{"compound": "monoclinic Cs3Pr2SmTe6", "space_group": "C2/m, monoclinic", "method": "r2SCAN+rVV10", "splitting of the top two valence bands [eV]": 0.00}
{"compound": "tetragonal Mg4MnAu5", "space_group": "P4/mmm, tetragonal", "method": "r²SCAN", "plasma energy ħω_p [eV]": 6.96, "Fermi-surface rms average of vF [×10⁵ m/s]": 10.5, "product of electrical resistivity ρ and carrier mean free path λ [×10⁻¹⁶ Ω m²]": 11.3, "lowest plasma frequency ωp [eV]": 6.42, "ħω_p (max) [eV]": 7.22, "ρ0λ along the best axis [×10⁻¹⁶ Ω m²]": 9.95}
{"compound": "HfTi", "space_group": "Cmcm", "method": "r²SCAN", "ε″ (interband, 3 eV)": 15, "ε″ (interband, 5 eV)": 6.8}
{"compound": "triclinic Mg13Ga2", "space_group": "P-1, triclinic", "method": "r²SCAN", "number of electrons in occupied 4s states per Ga atom": 1.7, "barycentre of the filled part of the Ga 4s band referenced to the Fermi energy [eV]": -6.43, "number of electrons in occupied 4p states per Ga atom": 3.8, "barycentre of the filled part of the Ga 4p band referenced to the Fermi energy [eV]": -2.63}
{"compound": "tetragonal LaIr2Ge2", "space_group": "I4/mmm, tetragonal", "system": "193Ir Mössbauer spectrum", "method": "r²SCAN", "Ir isomer shift relative to Ir metal [mm/s]": -0.66}
{"compound": "Mg2FeV3O11", "space_group": "P-1", "method": "HSE", "magnitude of the largest Fe magnetic moment within atomic spheres [μB]": 4.03}
{"compound": "tetragonal MgNbGe", "space_group": "P4/nmm, tetragonal", "method": "r²SCAN", "wavelength of the reflectance dip [nm]": 480, "dip reflectivity R_dip [%]": 46}
{"compound": "BaPbSn", "space_group": "P3m1", "method": "r²SCAN", "avg. Bader charge (Ba) [e]": 1.24, "avg. Bader charge (Pb) [e]": -0.58, "avg. Bader charge (Sn) [e]": -0.65}
{"compound": "hexagonal Nb2V3Ir", "space_group": "P63/mmc, hexagonal", "method": "r²SCAN", "average Bader volume per Nb atom [Å3]": 15.7, "average Bader volume per V atom [Å3]": 12.3, "average Bader volume per Ir atom [Å3]": 22.8}
{"compound": "monoclinic Ba3Au4As4", "space_group": "C2/m, monoclinic", "method": "r2SCAN+rVV10", "plasma energy ħω_p [eV]": 1.78, "Fermi-surface rms average of vF [×10⁵ m/s]": 4.49, "product of electrical resistivity ρ and carrier mean free path λ [×10⁻¹⁶ Ω m²]": 78.0, "lowest plasma frequency ωp [eV]": 1.43, "ħω_p (max) [eV]": 1.99, "ρ0λ along the best axis [×10⁻¹⁶ Ω m²]": 61.7}
{"compound": "tetragonal KCaP", "space_group": "P4/nmm, tetragonal", "method": "r2SCAN+SOC", "valence-band spin splitting Δv [meV]": 0.00, "linear spin-splitting coefficient for holes [eV Å]": 0.00, "spin-orbit-induced spin splitting in the conduction band [meV]": 0.00, "conduction-band spin-splitting constant α [eV Å]": 0.00}
{"compound": "rhombohedral BaC2O2N2", "space_group": "R-3c, rhombohedral", "method": "r2SCAN+SOC", "valence-band spin splitting Δv [meV]": 0.00, "linear spin-splitting coefficient for holes [eV Å]": 0.00, "spin-orbit-induced spin splitting in the conduction band [meV]": 0.00, "conduction-band spin-splitting constant α [eV Å]": 0.00}